Computed values

According to PW91, monoclinic yttrium sesquioxide (remark: doubtful: it includes the strain energy of another functional's geometry) has an energy relative to the P-3m1 structure of -22.16 meV/atom. According to RPBE+D3, lanthanum sesquioxide (P6/mmm) (initial space group P-62m) (remark: doubtful: it includes the strain energy of another functional's geometry) has an energy relative to the P-3m1 structure of 254.2 meV/atom. At the RPBE level, MgHg2N2 (I4/mcm) (remark: doubtful: it includes the strain energy of another functional's geometry) shows an energy relative to the P-3m1 structure of 607.2 meV/atom. At the GFN1-xTB (tight binding) level, rocksalt bismuth monoselenide shows an energy relative to the P-3m1 structure of 152.7 meV/atom. According to r2SCAN, SnSi2 (Fm-3m) (remark: doubtful: it includes the strain energy of another functional's geometry) has an energy relative to the P-3m1 structure of 687.3 meV/atom. According to PBE, ScAlN2 (I41/amd) has an energy relative to the P-3m1 structure of 39.24 meV/atom. At the LDA level, TaNbC2 (R-3m) (remark: doubtful: it includes the strain energy of another functional's geometry) shows an energy relative to the P-3m1 structure of -2.47 meV/atom. According to LDA (VWN), SbTe (P63/mmc) (B4-type starting model) (remark: doubtful: it includes the strain energy of another functional's geometry) has an energy relative to the P-3m1 structure of 344.2 meV/atom. At the PBEsol level, SiSn (P63mc) shows an energy relative to the P-3m1 structure of -75.84 meV/atom. At the PET-OMat-S (machine-learned potential) level, HgZnSe2 (C2/m) (remark: doubtful: it includes the strain energy of another functional's geometry) shows an energy relative to the P-3m1 structure of 92.23 meV/atom. At the MACE-MPA-0 (machine-learned potential) level, α-NiS (P63/mmc) (started as P63/mmc) shows an energy relative to the P-3m1 structure of 0.00 meV/atom. At the PBEsol level, Cd2SeTe (R3m) shows an energy relative to the P-3m1 structure of -101.5 meV/atom.